With DFT-HSE06, we obtain for Ir substituting for Pt in Rh2Pt in P-3m1 (1 in 9) a density of electronic states g(E) within roughly 0.4 eV on either side of the Fermi level of 1.030 states/eV per atom. Calculations on the neutral Te self-interstitial (Teᵢ) in Y₆AlTe₂ in P6̄2m (supercell size: 27 atoms) with vdW-DF3-opt1 yield a density of electronic states g(E) within roughly 0.4 eV on either side of the Fermi level of 0.948 states/eV per atom. Calculations on BaAu₃In₃ in Pmmn with r2SCAN+D3(BJ)-ATM yield a density of electronic states g(E) within roughly 0.4 eV on either side of the Fermi level of 0.370 states/eV per atom. Calculations on an As dopant on a Sb site (As_Sb) in ordered In₀.₅Al₀.₅P₀.₇₅Sb₀.₂₅ in R3m (1 out of 4) with DFT-PBEsol yield a density of electronic states g(E) within roughly 0.4 eV on either side of the Fermi level of 0.071 states/eV per atom.